{"formula": "Gd2LiRbS4", "sg": "Cmcm", "xc": "DFT (r2SCAN)", "electron DOS mass m_de [m_e]": 0.90, "effective density of states in the conduction band at 300 K [per cm³]": 2.1e+19, "energy difference from the first conduction band to the next with the same spin [eV]": 0.00, "effective mass (holes) [m_e]": 1.6, "valence-band density-of-states effective mass [m_e]": 3.5, "VB effective density of states at 300 K [per cm³]": 1.7e+20}
{"formula": "MnCs2Cl4F2", "sg": "I4/mmm", "xc": "r²SCAN+U+rVV10", "electron DOS mass m_de [m_e]": 7.1, "effective density of states in the conduction band at 300 K [per cm³]": 4.8e+20, "energy difference from the first conduction band to the next with the same spin [eV]": 0.70, "effective mass (holes) [m_e]": 1.5, "valence-band density-of-states effective mass [m_e]": 3.4, "VB effective density of states at 300 K [per cm³]": 1.6e+20}
{"formula": "ReYbO3", "sg": "Pnma", "xc": "DFT (r2SCAN)", "electron DOS mass m_de [m_e]": 1.7, "effective density of states in the conduction band at 300 K [per cm³]": 5.7e+19, "energy difference from the first conduction band to the next with the same spin [eV]": 0.12, "valence-band density-of-states effective mass [m_e]": 40, "VB effective density of states at 300 K [per cm³]": 6.4e+21, "valence-band separation E_v1 − E_v2 within the VBM spin channel [eV]": 0.00}
{"formula": "NiK2F6", "sg": "Fm-3m", "xc": "r²SCAN+U", "electron DOS mass m_de [m_e]": 6.3, "effective density of states in the conduction band at 300 K [per cm³]": 4e+20, "ΔE to next CB [eV]": 0.21, "effective mass (holes) [m_e]": 7.6, "valence-band density-of-states effective mass [m_e]": 21, "VB effective density of states at 300 K [per cm³]": 2.5e+21}
{"formula": "GaLaBa2Te5", "sg": "Cmc21", "xc": "r²SCAN+rVV10", "electron DOS mass m_de [m_e]": 0.28, "effective density of states in the conduction band at 300 K [per cm³]": 3.6e+18, "ΔE to next CB [eV]": 0.46, "effective mass (holes) [m_e]": 0.66, "valence-band density-of-states effective mass [m_e]": 0.95, "VB effective density of states at 300 K [per cm³]": 2.3e+19}
{"formula": "TaPa3K4N8", "sg": "R-3m", "xc": "DFT (r2SCAN)", "electron DOS mass m_de [m_e]": 8.0, "effective density of states in the conduction band at 300 K [per cm³]": 5.6e+20, "ΔE to next CB [eV]": 0.06, "effective mass (holes) [m_e]": 0.85, "valence-band density-of-states effective mass [m_e]": 1.7, "VB effective density of states at 300 K [per cm³]": 5.7e+19}
{"formula": "AgRbSO4", "sg": "P31c", "xc": "DFT (r2SCAN)", "electron DOS mass m_de [m_e]": 0.58, "effective density of states in the conduction band at 300 K [per cm³]": 1.1e+19, "ΔE to next CB [eV]": 0.95, "effective mass (holes) [m_e]": 4.1, "valence-band density-of-states effective mass [m_e]": 14, "VB effective density of states at 300 K [per cm³]": 1.4e+21}
{"formula": "Hg9As4O16", "sg": "R3c", "xc": "DFT (r2SCAN)", "electron DOS mass m_de [m_e]": 1.8, "effective density of states in the conduction band at 300 K [per cm³]": 6.2e+19, "ΔE to next CB [eV]": 0.36, "effective mass (holes) [m_e]": 9.6, "valence-band density-of-states effective mass [m_e]": 15, "VB effective density of states at 300 K [per cm³]": 1.4e+21}